When Ba2NaAgCu2O4 (space group P-1) is calculated with PBE, the volume per atom is 18.9 Å³/atom.

When RuNbO4 (space group Cmmm, #65) is calculated with MACE-MPA-0 (machine-learned potential), the lowest optical phonon frequency at Γ (imaginary shown as negative) is -98.78 cm⁻¹.

We ran PET-OMat-S (machine-learned potential) on the neutral V_C defect (site 4 of 4) in C4Si (space group R-3m, #166) (70-atom cell, C-rich growth conditions) and found that its formation energy E_f is 4.16 eV.

When Bi substituting for Si (next to 3 Co and 6 Ti) in TiCoSi (space group P31m) (1 in 9) is calculated with PBE, the lattice parameter a is 6.130 Å, the unit-cell edge length c is 3.728 Å, the average distance from the impurity site to the 9 nearest atoms is 2.707 Å and the relative change in mean atomic volume is 3.953 %.

When the ordered In0.5Ga0.5As0.5Sb0.5 (11-20) surface (space group P3m1, #156) (thickness t = 4.4 Å) is calculated with PBE, the specific surface energy is 0.23 J/m2.

When Ti3Pd5 (space group P4/mmm, #123) is calculated with PBE, the formation energy per atom is -0.61 eV/atom.

We ran EAM (force field) on the CoAgCu (110) surface (space group I4mm, #107) (thickness t = 5.5 Å) and found that its specific surface energy is 1.33 J/m2.

We ran PBEsol on the chalcopyrite copper aluminum ditelluride (110) surface (thickness t = 8.6 Å) and found that its ionisation energy is 5.02 eV.

We ran PBE on the N_O defect (site 1 of 2) in Li4ZrO4 (lithium orthozirconate) (space group Cmcm, #63) (6.25% N substitution) and found that its total spin magnetic moment of the cell is 1 μ_B and its largest local magnetic moment (spin contribution) is 0.713 μ_B.

We ran PBE on the (0001) surface of β-Sn3N4 (space group P63/m) (6.9 Å film) and found that its average nearest-neighbour interatomic distance is 2.016 Å, its distance between the top and bottom atomic planes of the slab is 5.976 Å and its minimum interatomic distance is 1.978 Å.

When the neutral V_As defect in Mg2AsI (space group P3m1, #156) (vs. pure elements, 36 atoms/cell) is calculated with MACE-MPA-0+D3(BJ) (machine-learned potential), the formation energy E_f is 3.07 eV.

When the MnP-type nickel germanide (010) surface (thickness t = 3.5 Å) is calculated with LDA, the specific surface energy is 1.63 J/m2.

We ran PBE+rVV10L on the neutral V_Ga defect (site 1 of 3) in ordered In0.25Ga0.75S (space group P3m1, #156) (32-atom simulation cell) (remark: doubtful: the moment doesn't fit the electron count, so bands are partly filled on this k-mesh) and found that its total spin magnetic moment of the cell is 0.503 μ_B and its largest local magnetic moment (spin contribution) is 0.049 μ_B.

We ran SevenNet-l3i5+D3(BJ) (machine-learned potential) on the neutral V_O defect (next to 3 Ga) in ScGa3O6 (space group Cm, #8) (vs. pure elements, 30 atoms/cell) and found that its formation energy E_f is 4.55 eV.

We ran PBE+D3(BJ) on a nanosheet of ordered GaTe0.5Se0.5 (space group R3m, #160) (3 monolayers) and found that its average nearest-neighbour interatomic distance is 2.513 Å, its height difference Δz between the highest and lowest atoms is 21.02 Å and its average layer-to-layer distance is 8.062 Å.

When the neutral V_Pb defect (next to 4 C) in Pb4C3Ge (space group P-4m2, #115) (vs. pure elements, 32 atoms/cell) is calculated with PBE (remark: doubtful: it includes the strain energy of another functional's geometry), the formation energy E_f is 3.39 eV.